Computed values

HSE06 gives vacant O site near the junction of GeO2 with the (001) surface of Ge (0.6 Å into the amorphous GeO2 from interface 1, total charge 0, reaction: Ge-Ge + HF → Ge-F + H-Ge) (remark: one path at one site in one model; the bonds that change differ from those named; may include a change elsewhere in the stack; the products have a lower arrangement; not checked against measurements) an energy of the final state relative to the neutral site alone and HF in the gas of -0.89 eV. HISS predicts that a regular Si-O bond near the interface of nitrided SiO2 on 4H-SiC(11-20) (0.7 Å into the amorphous SiO2 from interface 1, total charge 0, reaction: Si-O + HF → Si-F + H-O) (remark: one path at one site in one model; an end point may not be fully relaxed; the path dips below its end; not checked against measurements) has an energy of the final state relative to the neutral site alone and HF in the gas of 1.13 eV. r²SCAN predicts that intact Zn–O bond near the amorphous Al2O3/amorphous InGaZn4O7 interface (0.2 Å into the amorphous Al2O3 from interface 1, total charge 0, reaction: among the atoms of Zn-O + HF, a step that breaks Zn-O, O-H, O-Al, Al-O, Al-O, Al-O, Al-O and F-H and forms Ga-O, O-Al, O-Al, O-Al, Al-O, Al-F, Al-O, Al-O, Al-O, Al-F, Al-O and O-H) (remark: one path at one site in one model; an end point may not be fully relaxed; the products have a lower arrangement; not checked against measurements) has an energy of the final state relative to the neutral site alone and HF in the gas of -0.29 eV. RPBE gives intact Si–O bond near the amorphous HfO2/amorphous SiO2 interface (1.3 Å into the amorphous SiO2 from interface 1, total charge 0, reaction: Si-O + HF → Si-F + H-O) (remark: one path at one site in one model; an end point may not be fully relaxed; not checked against measurements) an energy of the final state relative to the neutral site alone and HF in the gas of 1.88 eV. RPBE gives a regular In-O bond near the interface of amorphous SiO2 on amorphous InGaZnO4 (model 2) (0.4 Å into the amorphous SiO2 from interface 1, total charge 0, reaction: In-O + HF → In-F + H-O) (remark: one path at one site in one model; the bonds that change differ from those named; the end is hardly a minimum; not checked against measurements) an energy of the final state relative to the neutral site alone and HF in the gas of 1.66 eV. HISS gives a regular In-O bond near the interface of amorphous Al2O3 on amorphous InGaZnO4 (3.3 Å into the amorphous InGaZnO4 from interface 2, total charge 0, reaction: In-O + HF → In-F + H-O) (remark: one path at one site in one model; not checked against measurements) an energy of the final state relative to the neutral site alone and HF in the gas of -0.71 eV. r²SCAN gives intact Ga–O bond near the amorphous Al2O3/amorphous In3GaZn2O8 interface (0.4 Å into the amorphous Al2O3 from interface 1, total charge 0, reaction: Ga-O + HF → Ga-F + H-O) (remark: one path at one site in one model; the end is hardly a minimum; not checked against measurements) an energy of the final state relative to the neutral site alone and HF in the gas of 0.18 eV.